Simulation summary

Ru(0001) with O adatoms occupying 25% of the hcp hollow sites in a (2×2) array, MoO2Cl2 adsorbed on a full inhibitor layer of butanethiol (bound by BuSH → C4H9S* + ½ H2; 5.7 per nm²), less one molecule per cell,, 1.76 nm² cell, gas at 10 Pa
functional: transition-state theory on rev-vdW-DF2//r²SCAN+rVV10
remark: not checked against measurements; it binds more strongly between the inhibitors; rates may be too high at low temperature; the reference layer relaxed to a lower form; with estimated vibrations
log10 θ$_{mol}$,eq (fractional, non-reactive) at 400 °C: -9.7

(2×1) oxygen-covered Mo(110) surface (½ ML in threefold sites), reaction [C4H9S]* + MoCl5 → Cl* + [C4H9S]MoCl4 at a full inhibitor layer of butanethiol (bound by BuSH → C4H9S* + ½ H2; 5.0 per nm²), 1.82 nm² cell, gas at 10 Pa
functional: transition-state theory on rev-vdW-DF2//r²SCAN+rVV10
remark: not checked against measurements; an unconfirmed saddle; each molecule is taken to wait as the bound ion; the adsorbed precursor is ionized, so this holds only at about one per cell; the separated products may be too high; with estimated vibrations
log10(r$_{net}$ / s⁻¹) per site at 250 °C, competing reactions neglected: -5.4
log10(r$_{net}$ / s⁻¹) per site at 400 °C, competing reactions neglected: -4.4
log10(r$_{net}$ / s⁻¹) per site at 550 °C, competing reactions neglected: -3.7

clean Cu(111), reaction C6H5S* + H2 → PhSH + H* at a full inhibitor layer of benzenethiol (bound by PhSH → C6H5S* + ½ H2; 5.4 per nm²), 1.48 nm² cell
functional: r²SCAN+rVV10
remark: this method missed its lab check on layers' densities and losses
reaction energy from the separated reactants to the adsorbed products: 0.41 eV
net reaction energy with reactants and products at infinite separation: 1.31 eV
reaction energy from the separated reactants to the separated products, with the surface annealed: 0.89 eV
product desorption energy: 0.90 eV

amorphous HfO$_{2}$ surface with an OH density of 6.7 nm⁻², reaction O-H* + InMe3 → O-InMe2* + CH4 (InMe3 = trimethylindium) at a full inhibitor layer of butanethiol (bound by BuSH + OH* → C4H9S* + H2O; 3.3 per nm²), 1.19 nm² cell, gas at 10 Pa
functional: transition-state theory on r²SCAN+rVV10
remark: not checked against measurements; one patch of a glass that a learned potential made; with estimated vibrations
common logarithm of k$_{des}$ in s⁻¹ for the volatile product at 250 °C: 12.6
log10 of the reactive sticking probability at 250 °C: -3.0

amorphous SiO$_{2}$ surface with an OH density of 4.1 nm⁻², reaction [C4H12NSi]* + CoCp(CO)2 → [C4H12NSi]Co(C5H5)(CO)* + CO (CoCp(CO)2 = dicarbonyl(cyclopentadienyl)cobalt) at a full inhibitor layer of bis(dimethylamino)dimethylsilane (bound by SiMe2(NMe2)2 + H* → SiC4H12N* + C2H7N; 2.1 per nm²), 1.45 nm² cell, gas at 10 Pa
functional: transition-state theory on rev-vdW-DF2//r²SCAN+rVV10
remark: not checked against measurements; one patch of a glass that a learned potential made; the slab has a lower form; with estimated vibrations
log10(r$_{net}$ / s⁻¹) per site at 150 °C, competing reactions neglected: -19.3
log10(r$_{net}$ / s⁻¹) per site at 250 °C, competing reactions neglected: -15.7
log10(r$_{net}$ / s⁻¹) per site at 350 °C, competing reactions neglected: -13.3

clean W(110), reaction WOCl4 → WOCl4* (between the inhibitors) at a full inhibitor layer of butanethiol (bound by BuSH → C4H9S* + ½ H2; 6.1 per nm²), less one molecule per cell,, 1.48 nm² cell, gas at 10 Pa
functional: transition-state theory on r²SCAN+rVV10
remark: not checked against measurements; a lower path may exist; from a constrained structure, not a true saddle; its electronic state is in doubt; the inhibitors move aside, over an unknown barrier; the reference layer relaxed to a lower form; the top may be a constrained point on the way into the layer; with estimated vibrations
log10(k_−1/s⁻¹) for the reverse step at 400 °C: 0.5
log10 of the reactive sticking probability at 400 °C: 0.0

clean TiN(100) surface, WOCl4 adsorbed on a full inhibitor layer of aniline (bound by aniline → C6H6N* + ½ H2; 4.5 per nm²), 1.78 nm² cell, gas at 10 Pa
functional: transition-state theory on optB88-vdW//r²SCAN+rVV10
remark: not checked against measurements; the adsorbed precursor is ionized, so this holds only at about one per cell; with estimated vibrations
log10 θ$_{mol}$,eq (fractional, non-reactive) at 400 °C: -6.2

non-crystalline Al$_{2}$O$_{3}$ with an areal fluorine density of 7.2 atoms nm⁻², reaction F* + MoCl5 → Cl* + MoFCl4, 1.11 nm² cell
functional: HSE06-D3(BJ)//r²SCAN+rVV10
remark: not checked against measurements; one patch of a glass that a learned potential made; other bonds change too; the slab has a lower form
reaction energy from the separated reactants to the adsorbed products: -1.68 eV
net reaction energy with reactants and products at infinite separation: 1.29 eV
product desorption energy: 2.98 eV